Compound, Space group, Case, Functional, Remark, Result
Sc₂SnN, R-3m, "(11-20) facet, 4.9 Å thin film", DFT-HSE06, doubtful: it includes the strain energy of another functional's geometry, surface energy 1.54 J/m2
Mg₂Ir₂Si, P4/mbm, "neutral Si vacancy, 40-atom simulation cell", optPBE-vdW, -, density of states within about 0.4 eV of the Fermi level 0.320 states/eV per atom
CoCu₂Al₃, P3m1, "(11-20) facet, 6.8 Å thin film", DFT-r2SCAN, -, work function 4.28 eV
KIrTe2, C2/m, -, LAK, doubtful, hole mass (harmonic mean over directions) 1.352 m_e